Simulation summary

Calculations on the gamma-indium(III) selenide (10-10) surface with r2SCAN meta-GGA yield an E_surf of 0.37 J m-2. With r2SCAN meta-GGA, we obtain for the (103) surface of La3Co4Si4 (space group Immm) an E_surf of 1.23 J m-2. Calculations on the (331) surface of MgHfIr2 (space group Fm-3m) with DFT (PBEsol) yield an E_surf of 2.50 J m-2. With r2SCAN meta-GGA, we obtain for the (011) surface of barium bismuth niobate (BaBi2Nb2O9) (space group Cmc21, no. 36) (remark: perhaps lowered by a distortion) an E_surf of 0.84 J m-2. Calculations on the LiAgMgI4 (001) surface (space group I-4, no. 82) with r2SCAN meta-GGA yield an E_surf of 0.13 J m-2. Calculations on the (010) surface of Mg3CdSe4 (space group Pmn21) with r²SCAN+rVV10 yield an E_surf of 0.53 J m-2. With r²SCAN+rVV10, we obtain for the NdFeRu (211) surface (space group Imma, no. 74) an E_surf of 1.78 J m-2. With r2SCAN meta-GGA, we obtain for the chalcopyrite copper indium telluride (111) surface (remark: may be polar) an E_surf of 0.43 J m-2. Calculations on the LiMn3O6 (001) surface (space group I41/amd, no. 141) with r2SCAN meta-GGA yield an E_surf of 0.64 J m-2. Calculations on the (20-21) surface of Fe3InSn2 (space group P6/mmm) with r2SCAN meta-GGA yield an E_surf of 1.16 J m-2. With r2SCAN meta-GGA, we obtain for the Li2RhIn (221) surface (space group F-43m, no. 216) an E_surf of 1.01 J m-2. Calculations on the kagome-staircase manganese orthovanadate (110) surface with r²SCAN+U+rVV10 yield an E_surf of 1.00 J m-2.